N₂H₄ on the Ru(101̄5) surface at a p-cymene precoverage of 0.6 molecules nm⁻², 1.69 nm² cell, cymene: p-cymene
functional: r²SCAN+rVV10//rev-vdW-DF2
remark: the same calculation in rev-vdW-DF2 missed its lab check on clean surfaces; the search may have missed a lower arrangement of the layer; the clean surface's cell may differ in width
change in adsorption energy from the clean surface (positive if weaker): 0.20 eV